Calculated properties

amorphous HfO2 with 6.7 OH/nm², (tert-butyl)(dimethylamino)dimethylsilane adsorbed, 1.19 nm² supercell, gas pressure 10 Pa by transition-state theory on optB88-vdW//r2SCAN+rVV10 (remark: not checked against measurements; one patch of a glass that a learned potential made) => log10(equilibrium coverage) of the molecularly adsorbed species at 250 °C, as a fraction of sites and with reactions neglected -3.9
bare Pt(111) surface, bis(tert-butylimido)bis(dimethylamido)molybdenum adsorbed, 1.07 nm² supercell, gas pressure 10 Pa by transition-state theory on r2SCAN+rVV10 (remark: its electronic state is in doubt) => log10(equilibrium coverage) of the molecularly adsorbed species at 250 °C, as a fraction of sites and with reactions neglected 0.0